DFT results

At the DFT (PBEsol) level, TiO₂ in the rutile structure ((110) film at +0.5% biaxial strain, space group Ima2, the ideal rutile cell's axes a ≤ b, single domain at 0 K and fixed strain) (remark: the same calculation in r2SCAN+rVV10 missed its lab check; undoped rutile TiO2 comes out much too soft) shows an out-of-plane differential permittivity averaged over fields from −1 to +1 MV/cm of 195, an out-of-plane ΔP at 1 MV/cm of 17.19 μC/cm2 and a stored energy density U (E = 1 MV/cm, out of plane) of 7.15 J/cm³.
According to DFT (PBEsol), KNbO₃ perovskite ((001) film at +1% biaxial strain, space group Amm2, pseudocubic axes a ≤ b, single domain at 0 K and fixed strain) (remark: the same calculation in r2SCAN+rVV10 missed its lab check; the cell is polar, so this may be a frozen ferroelectric's response) has an out-of-plane differential permittivity averaged over fields from −1 to +1 MV/cm of 165, an out-of-plane ΔP at 1 MV/cm of 14.56 μC/cm2 and a stored energy density U (E = 1 MV/cm, out of plane) of 5.12 J/cm³.
According to DFT (PBEsol), an anatase cell of 8 TiO₂ units with 1 of its titanium atoms replaced by tin (pseudomorphic (001) layer, biaxial strain ε∥ = -2%, P-42m, indexed on the ideal anatase cell with b ≥ a, one domain, constant-strain conditions at 0 K) (remark: the same calculation in r2SCAN+rVV10 missed its lab check) has an out-of-plane differential permittivity averaged over fields from −1 to +1 MV/cm of 23.7, an out-of-plane ΔP at 1 MV/cm of 2.01 μC/cm2 and a stored energy density U (E = 1 MV/cm, out of plane) of 0.99 J/cm³.
At the DFT (PBEsol) level, perovskite SrTiO3 with 1 Ba for Sr in 4 formula units ((001) film at +1% biaxial strain, space group Pmm2, pseudocubic axes a ≤ b, single domain at 0 K and fixed strain) (remark: the same calculation in r2SCAN+rVV10 missed its lab check; for one orientation of the dopants; the cell is polar, so this may be a frozen ferroelectric's response; its symmetry isn't settled; omits the quantum motion that keeps real SrTiO3 non-polar) shows an out-of-plane differential permittivity averaged over fields from −1 to +1 MV/cm of 161, an out-of-plane ΔP at 1 MV/cm of 14.19 μC/cm2 and a stored energy density U (E = 1 MV/cm, out of plane) of 5.98 J/cm³.
According to DFT (PBEsol), perovskite PbTiO3 ((001) film at -2% biaxial strain, space group P4mm, pseudocubic axes a ≤ b, single domain at 0 K and fixed strain) (remark: the same calculation in r2SCAN+rVV10 missed its lab check; the cell is polar, so this may be a frozen ferroelectric's response) has an out-of-plane differential permittivity averaged over fields from −1 to +1 MV/cm of 28.1, a polarisation response to a 1 MV/cm field normal to the film, in the less polarisable sense of 2.34 μC/cm2 and an energy-storage density W at 1 MV/cm normal to the film in the stiffer sense of 1.15 J/cm³.
According to r2SCAN+rVV10 with PBEsol's Born charges and ε∞, (La, Sc) co-substituted perovskite CaTiO₃ (2 La on Ca sites and 2 Sc on Ti sites per 8 formula units) (constant-strain, single-domain values at 0 K for one stress-free quasirandom P1 structure, pseudocubic axes ordered a ≤ b ≤ c) (remark: this method missed its lab check; the perovskite cell's tilts and polarity may come from its cation order; functionals disagree on how polar it is; seems to include a switch that may be irreversible; the cell is polar, so this may be a frozen ferroelectric's response; r2SCAN+rVV10 overestimates undoped CaTiO3's permittivity) has a differential permittivity along a averaged over fields from −1 to +1 MV/cm of 176, an induced polarization P_ind (1 MV/cm, E ∥ a, stiffer sense) of 10.11 μC/cm2, an ESD at 1 MV/cm along a (stiffer bias polarity) of 4.01 J/cm³, an electric-field-induced polarisation at 1 MV/cm along the softer of the ±a directions of 20.80 μC/cm2 and an energy storage density at 1 MV/cm along the a axis, in the softer sense of 4.10 J/cm³.
According to DFT (PBEsol), NaCl-type MgO ((111) film at 0% biaxial strain, space group Fm-3m, pseudocubic axes a ≤ b ≤ c, single domain at 0 K and fixed strain) (remark: not checked against measurements; r2SCAN+rVV10 misses the rise in permittivity seen in real (Be,Mg)O films) has an out-of-plane differential permittivity averaged over fields from −1 to +1 MV/cm of 10.1, an out-of-plane ΔP at 1 MV/cm of 0.81 μC/cm2 and a stored energy density U (E = 1 MV/cm, out of plane) of 0.40 J/cm³.
At the DFT (PBEsol) level, perovskite BaZrO3 ((001) film at -2% biaxial strain, space group I4/mcm, pseudocubic axes a ≤ b, single domain at 0 K and fixed strain) (remark: not checked against measurements) shows an out-of-plane differential permittivity averaged over fields from −1 to +1 MV/cm of 60.3, an out-of-plane ΔP at 1 MV/cm of 5.25 μC/cm2 and a stored energy density U (E = 1 MV/cm, out of plane) of 2.59 J/cm³.
According to r2SCAN+rVV10 with PBEsol's Born charges and ε∞, GdScO₃ perovskite (orthorhombic Pnma, pseudocubic axes a ≤ b ≤ c, single domain at 0 K, cell clamped at its zero-stress geometry) (remark: not checked against measurements) has a differential permittivity along a averaged over fields from −1 to +1 MV/cm of 26.8, an a-axis polarisation induced by a field of 1 MV/cm of 2.28 μC/cm2 and a capacitive energy density at an a-axis electric field of 1 MV/cm of 1.11 J/cm³.
At the r2SCAN+rVV10 with PBEsol's Born charges and ε∞ level, rutile-type TiO₂ with 1 Sn substituted for Ti per 8 formula units (single-domain (101) thin film with in-plane lattice fixed to that of IrO₂, P-1 structure, axes as in undistorted rutile, 0 K, constant-strain conditions) (remark: this method missed its lab check; for one orientation of the dopants; undoped rutile TiO2 comes out much too soft) shows an out-of-plane differential permittivity averaged over fields from −1 to +1 MV/cm of 201, an out-of-plane ΔP at 1 MV/cm of 17.74 μC/cm2 and a stored energy density U (E = 1 MV/cm, out of plane) of 6.66 J/cm³.
At the DFT (PBEsol) level, rutile-type TiO₂ with 2 substitutional Al on the Ti sublattice and 1 vacancy on the O sublattice per 16-formula-unit cell (lowest arrangement found, (100) film at 0% biaxial strain, space group Cm, the ideal rutile cell's axes, single domain at 0 K and fixed strain) (remark: the same calculation in r2SCAN+rVV10 missed its lab check; functionals give different space groups; undoped rutile TiO2 comes out much too soft) shows an out-of-plane differential permittivity averaged over fields from −1 to +1 MV/cm of 107, a polarisation response to a 1 MV/cm field normal to the film, in the less polarisable sense of 9.15 μC/cm2 and an energy-storage density W at 1 MV/cm normal to the film in the stiffer sense of 4.28 J/cm³.
According to r2SCAN+rVV10 with PBEsol's Born charges and ε∞, BaTiO₃ perovskite ((110) film at +2% biaxial strain, space group Cm, pseudocubic axes a ≤ b, single domain at 0 K and fixed strain) (remark: this method missed its lab check; the cell is polar, so this may be a frozen ferroelectric's response) has an out-of-plane differential permittivity averaged over fields from −1 to +1 MV/cm of 41.6, a polarisation response to a 1 MV/cm field normal to the film, in the less polarisable sense of 3.60 μC/cm2 and an energy-storage density W at 1 MV/cm normal to the film in the stiffer sense of 1.79 J/cm³.
At the r2SCAN+rVV10 with PBEsol's Born charges and ε∞ level, anatase TiO2 with 1 Sc for Ti and 1 Ta for Ti in 8 formula units (lowest arrangement found, stress-free, space group P-42m, the ideal anatase cell's axes a ≤ b, single domain at 0 K and fixed strain) (remark: this method missed its lab check) shows a b-axis large-signal dielectric constant κ for a ±1 MV/cm field swing of 74.0, a ΔPb from 0 to 1 MV/cm (E ∥ b) of 6.46 μC/cm2 and a b-axis energy storage density (ESD) at 1 MV/cm of 3.01 J/cm³.
According to DFT-LDA, perovskite SrTiO₃ with 3 Sr replaced by Ba in a supercell of 4 formula units (lowest arrangement found, (001) film at -3% biaxial strain, space group P4mm, pseudocubic axes a ≤ b, single domain at 0 K and fixed strain) (remark: the same calculation in r2SCAN+rVV10 missed its lab check; for one orientation of the dopants; the cell is polar, so this may be a frozen ferroelectric's response; omits the quantum motion that keeps real SrTiO3 non-polar) has an out-of-plane differential permittivity averaged over fields from −1 to +1 MV/cm of 24.6, a polarisation response to a 1 MV/cm field normal to the film, in the less polarisable sense of 2.03 μC/cm2 and an energy-storage density W at 1 MV/cm normal to the film in the stiffer sense of 1.00 J/cm³.
At the r2SCAN+rVV10 with PBEsol's Born charges and ε∞ level, a (001)-oriented TiO₂/GeO₂ superlattice in the rutile structure (1 and 3 cation planes in turn, stress-free, space group Cmmm, the ideal rutile cell's axes a ≤ b, single domain at 0 K and fixed strain) (remark: this method missed its lab check; undoped rutile TiO2 comes out much too soft) shows an out-of-plane εr between E = ±1 MV/cm of 18.1, a polarization change ΔP⊥ under 1 MV/cm applied normal to the layers of 1.51 μC/cm2 and a volumetric energy density on charging to 1 MV cm⁻¹ perpendicular to the layer planes of 0.76 J/cm³.
According to DFT-LDA, perovskite BaTiO₃ with 1 Y and 1 Nb both substituting for Ti per 8 formula units (T = 0 K, single domain, strain fixed at the zero-stress geometry, most favorable configuration found, SG Cm, pseudocubic a ≤ b ≤ c) (remark: the same calculation in r2SCAN+rVV10 missed its lab check; seems to include a switch that may be irreversible; the cell is polar, so this may be a frozen ferroelectric's response) has a b-axis large-signal dielectric constant κ for a ±1 MV/cm field swing of 165, a ΔPb at 1 MV/cm (stiffer polarity) of 4.51 μC/cm2, a Wst (1 MV/cm, E ∥ b, stiffer sense) of 2.07 J/cm³, a b-axis polarization induced by a 1 MV/cm field of the softer polarity of 24.53 μC/cm2 and a stored energy density U under an electric field of 1 MV/cm in the more polarizable sense along b of 6.06 J/cm³.
According to DFT (PBEsol), the Ruddlesden-Popper phase Sr₅Ti₄O₁₃ ((001) film clamped to the lattice of SrRuO3, space group Cc, the ideal Ruddlesden-Popper cell's axes a ≤ b, single domain at 0 K and fixed strain) (remark: the same calculation in r2SCAN+rVV10 missed its lab check; functionals disagree on whether it's polar; the cell is polar, so this may be a frozen ferroelectric's response; its symmetry isn't settled) has an out-of-plane differential permittivity averaged over fields from −1 to +1 MV/cm of 48.8, a polarisation response to a 1 MV/cm field normal to the film, in the less polarisable sense of 4.19 μC/cm2 and an energy-storage density W at 1 MV/cm normal to the film in the stiffer sense of 2.09 J/cm³.
According to r2SCAN+rVV10 with PBEsol's Born charges and ε∞, rutile TiO₂ with 4 Ti replaced by Al and 4 by Ta in a supercell of 8 formula units (lowest arrangement found, stress-free, space group P-421m, the ideal rutile cell's axes a ≤ b, single domain at 0 K and fixed strain) (remark: this method missed its lab check; undoped rutile TiO2 comes out much too soft) has a b-axis large-signal dielectric constant κ for a ±1 MV/cm field swing of 29.9, a ΔPb from 0 to 1 MV/cm (E ∥ b) of 2.56 μC/cm2 and a b-axis energy storage density (ESD) at 1 MV/cm of 1.28 J/cm³.
At the DFT-LDA level, rutile-type TiO₂ with 2 substitutional Al on the Ti sublattice and 1 vacancy on the O sublattice per 16-formula-unit cell (lowest arrangement found, (101) film clamped to the lattice of IrO2, space group Cm, the ideal rutile cell's axes, single domain at 0 K and fixed strain) (remark: the same calculation in r2SCAN+rVV10 missed its lab check; the rutile cell can't hold a distortion that may lower it; functionals give different space groups; for one orientation of the dopants; the cell is polar, so this may be a frozen ferroelectric's response; undoped rutile TiO2 comes out much too soft) shows an out-of-plane differential permittivity averaged over fields from −1 to +1 MV/cm of 167, a polarisation response to a 1 MV/cm field normal to the film, in the less polarisable sense of 14.57 μC/cm2 and an energy-storage density W at 1 MV/cm normal to the film in the stiffer sense of 6.03 J/cm³.
According to r2SCAN+rVV10 with PBEsol's Born charges and ε∞, NaCl-type BaO (stress-free, space group Fm-3m, pseudocubic axes a ≤ b ≤ c, single domain at 0 K and fixed strain) (remark: not checked against measurements; the soft mode is very sensitive to the pseudopotentials) has a dielectric constant along c between fields of ±1 MV/cm of 51.3, a P_ind along c (E = 1 MV/cm) of 4.45 μC/cm2 and a charged energy density for a c-axis field of 1 MV/cm of 2.18 J/cm³.
At the DFT (PBEsol) level, SrSnO₃ perovskite (film orientation (001), biaxial strain +1%, space group Pnma (No. 62), pseudocubic frame with a ≤ b, single domain, temperature 0 K, constant strain) (remark: not checked against measurements) shows an out-of-plane differential permittivity averaged over fields from −1 to +1 MV/cm of 17.4, an out-of-plane ΔP at 1 MV/cm of 1.45 μC/cm2 and a stored energy density U (E = 1 MV/cm, out of plane) of 0.72 J/cm³.
At the DFT (PBEsol) level, a (001)-oriented TiO₂/GeO₂ superlattice in the rutile structure (5/1 cation-layer stacking, stress-free C2/m structure, ideal rutile axes, a ≤ b, monodomain, clamped-cell response at 0 K) (remark: the same calculation in r2SCAN+rVV10 missed its lab check; undoped rutile TiO2 comes out much too soft) shows an out-of-plane εr between E = ±1 MV/cm of 160, a polarization change ΔP⊥ under 1 MV/cm applied normal to the layers of 14.09 μC/cm2 and a volumetric energy density on charging to 1 MV cm⁻¹ perpendicular to the layer planes of 6.27 J/cm³.
According to DFT-LDA, rutile-type TiO₂ with 1 Ge substituted for Ti per 8 formula units ((101) film coherently strained to SnO₂, space group P1, axes of the ideal rutile cell, single domain at 0 K and constant strain) (remark: the same calculation in r2SCAN+rVV10 missed its lab check; the cell is polar, so this may be a frozen ferroelectric's response; undoped rutile TiO2 comes out much too soft) has an out-of-plane differential permittivity averaged over fields from −1 to +1 MV/cm of 71.3, a polarisation response to a 1 MV/cm field normal to the film, in the less polarisable sense of 6.10 μC/cm2 and an energy-storage density W at 1 MV/cm normal to the film in the stiffer sense of 3.02 J/cm³.
According to DFT-LDA, rutile TiO₂ with 1 Ti replaced by In and 1 by V in a supercell of 8 formula units (lowest-energy configuration found, relaxed to zero stress, space group P1, ideal rutile axes with a ≤ b, single domain at 0 K and constant strain) (remark: the same calculation in r2SCAN+rVV10 missed its lab check; the cell is polar, so this may be a frozen ferroelectric's response; undoped rutile TiO2 comes out much too soft) has a dielectric constant along c between fields of ±1 MV/cm of 68.1, a P(1 MV/cm) − P(0) along c in the stiffer sense of 5.93 μC/cm2, a Wst at 1 MV/cm (along c, stiffer sense) of 2.95 J/cm³, a polarization change ΔP from 0 to 1 MV/cm along the softer of the ±c directions of 5.95 μC/cm2 and a capacitive energy density at a c-axis field of 1 MV/cm (dielectrically softer polarity) of 2.96 J/cm³.
At the r2SCAN+rVV10 with PBEsol's Born charges and ε∞ level, a (001) superlattice of rock-salt MgO and CaO (3 and 1 cation planes in turn, stress-free, space group P4/mmm, pseudocubic axes a ≤ b, single domain at 0 K and fixed strain) (remark: not checked against measurements; r2SCAN+rVV10 misses the rise in permittivity seen in real (Be,Mg)O films) shows an out-of-plane εr between E = ±1 MV/cm of 14.6, a polarization change ΔP⊥ under 1 MV/cm applied normal to the layers of 1.21 μC/cm2 and a volumetric energy density on charging to 1 MV cm⁻¹ perpendicular to the layer planes of 0.60 J/cm³.
At the r2SCAN+rVV10 with PBEsol's Born charges and ε∞ level, rutile TiO₂ with 4 Ti replaced by In and 4 by Ta in a supercell of 8 formula units (lowest arrangement found, stress-free, space group P-421m, the ideal rutile cell's axes a ≤ b, single domain at 0 K and fixed strain) (remark: this method missed its lab check; undoped rutile TiO2 comes out much too soft) shows a b-axis large-signal dielectric constant κ for a ±1 MV/cm field swing of 31.9, a ΔPb from 0 to 1 MV/cm (E ∥ b) of 2.73 μC/cm2 and a b-axis energy storage density (ESD) at 1 MV/cm of 1.37 J/cm³.
According to DFT (PBEsol), TiO₂ in the rutile structure ((110) film clamped to the lattice of IrO2, space group Cmm2, the ideal rutile cell's axes a ≤ b, single domain at 0 K and fixed strain) (remark: the same calculation in r2SCAN+rVV10 missed its lab check; the cell is polar, so this may be a frozen ferroelectric's response; undoped rutile TiO2 comes out much too soft) has an out-of-plane differential permittivity averaged over fields from −1 to +1 MV/cm of 82.8, an out-of-plane ΔP at 1 MV/cm of 7.24 μC/cm2 and a stored energy density U (E = 1 MV/cm, out of plane) of 3.59 J/cm³.
According to DFT (PBEsol), SrZrO₃ perovskite (pseudomorphic (001) layer, in-plane strain εxx = εyy = -1%, P21/m, pseudocubic axes b ≥ a, one domain, constant-strain conditions at 0 K) (remark: not checked against measurements) has an out-of-plane differential permittivity averaged over fields from −1 to +1 MV/cm of 39.8, an out-of-plane ΔP at 1 MV/cm of 3.43 μC/cm2 and a stored energy density U (E = 1 MV/cm, out of plane) of 1.71 J/cm³.
At the DFT-LDA level, anatase TiO₂ co-doped with 2 La on Ti and 2 Cl on O sites per 8 formula units (energetically most favorable arrangement found, stress-free cell (P-1), referred to ideal anatase axes with a ≤ b, mechanically clamped single-domain response at 0 K) (remark: the same calculation in r2SCAN+rVV10 missed its lab check; the anatase cell is probably only metastable; the anatase cell is partly reconstructed) shows a b-axis large-signal dielectric constant κ for a ±1 MV/cm field swing of 20.6, a ΔPb from 0 to 1 MV/cm (E ∥ b) of 1.74 μC/cm2 and a b-axis energy storage density (ESD) at 1 MV/cm of 0.87 J/cm³.
According to DFT (PBEsol), TiO₂ in the rutile structure (epitaxial (111) film retaining 50% of the pseudomorphic strain on RuO₂, space group C2/m, indexed on the ideal rutile cell with a ≤ b, monodomain, fixed strain, T = 0 K) (remark: the same calculation in r2SCAN+rVV10 missed its lab check; undoped rutile TiO2 comes out much too soft) has an out-of-plane differential permittivity averaged over fields from −1 to +1 MV/cm of 352, an out-of-plane ΔP at 1 MV/cm of 31.10 μC/cm2 and a stored energy density U (E = 1 MV/cm, out of plane) of 13.24 J/cm³.
At the r2SCAN+rVV10 with PBEsol's Born charges and ε∞ level, a rutile cell of 16 TiO₂ formula units with substitution of 1 Mg for Ti and 2 F for O (lowest arrangement found, stress-free, space group C2/m, the ideal rutile cell's axes a ≤ b, single domain at 0 K and fixed strain) (remark: this method missed its lab check; functionals disagree on whether it's polar; the soft mode is very sensitive to the pseudopotentials; undoped rutile TiO2 comes out much too soft) shows a b-axis large-signal dielectric constant κ for a ±1 MV/cm field swing of 149, a ΔPb from 0 to 1 MV/cm (E ∥ b) of 13.13 μC/cm2 and a b-axis energy storage density (ESD) at 1 MV/cm of 5.66 J/cm³.
According to DFT-LDA, perovskite SrTiO₃ with 1 Mg and 2 Nb both substituting for Ti per 8 formula units (most favorable arrangement found, cell and ions relaxed, space group P1, pseudo-cubic axes with a ≤ b ≤ c, monodomain fixed-strain response at 0 K) (remark: the same calculation in r2SCAN+rVV10 missed its lab check; the cell is polar, so this may be a frozen ferroelectric's response; omits the quantum motion that keeps real SrTiO3 non-polar) has a differential permittivity along a averaged over fields from −1 to +1 MV/cm of 144, an induced polarization P_ind (1 MV/cm, E ∥ a, stiffer sense) of 12.28 μC/cm2, an ESD at 1 MV/cm along a (stiffer bias polarity) of 4.76 J/cm³, an electric-field-induced polarisation at 1 MV/cm along the softer of the ±a directions of 13.05 μC/cm2 and an energy storage density at 1 MV/cm along the a axis, in the softer sense of 4.91 J/cm³.